MgZnO2 (Pmc2₁) with Mo replacing 3.12% of the Mg atoms, a dopant density of 6.6×10²⁰ cm⁻³, ordered alloy, periodic array of neutral dopants, at the undoped r2SCAN lattice, site symmetry 1, no spin-orbit coupling by DFT-r2SCAN (remark: the same calculation in HSE06 missed its lab check; another form is close in energy, and other methods may prefer it) => Fermi energy EF above the valence-band maximum (VBM) 3.375 eV, doping-induced increase in optical bandgap 0.722 eV, conduction-electron optical mass m_opt 0.460 m0, unscreened free-carrier plasma energy 1.41 eV
Hf-doped GaN (P63mc, 2.78% of Ga sites substituted, 1.2×10²¹ cm⁻³), periodic array of neutral dopants, at the undoped r2SCAN lattice, no spin-orbit coupling by HSE06 on r2SCAN geometries (remark: this method missed its lab check) => Fermi energy EF above the valence-band maximum (VBM) 4.481 eV, doping-induced increase in optical bandgap 1.481 eV, conduction-electron optical mass m_opt 0.442 m0, unscreened free-carrier plasma energy 1.95 eV